First-principles data

Compound & Space group & System & Method & Remark & Energy released on relaxing charge state +2 from the equilibrium geometry of charge state +1 to its own [eV] & Electron–phonon coupling strength (Huang–Rhys factor) in charge state +2, from the geometry of charge state +1 & ħΩ (charge +2, +2/+1 configuration coordinate) [meV] & Energy released on relaxing charge state +1 from the equilibrium geometry of charge state +2 to its own [eV] & Electron–phonon coupling strength (Huang–Rhys factor) in charge state +1, from the geometry of charge state +2 & ħΩ (charge +1, +2/+1 configuration coordinate) [meV] \\
\hline
wurtzite AlN & #186 & vacancy–Ca defect pair (VAl–CaAl), μ_tot(q = +2) = 2 μB, μ_tot(q = +1) = 1 μB & HSE06 hybrid DFT & the same atoms are lower as another defect; such values missed their lab check & 0.78 & 13 & 51 & 0.69 & 12 & 50 \\